{"formula": "a Si dangling bond (backed by three O) near the interface of SiO2 on Si0.75Ge0.25(001) strained to Si", "case": "3.6 Å into the amorphous SiO2 from interface 2, total charge 0, reaction: Si-H + NH3 → Si-NH2 + H2", "xc": "r2SCAN + transition-state theory with a kT/h prefactor", "remark": "one path at one site in one model; the reactants have a lower arrangement; not checked against measurements", "log10 of the zero-point-energy-corrected forward reaction frequency in Hz (s⁻¹) at 125 °C": -2.4, "log10 of the zero-point-energy-corrected forward reaction frequency in Hz (s⁻¹) at 400 °C": 4.1}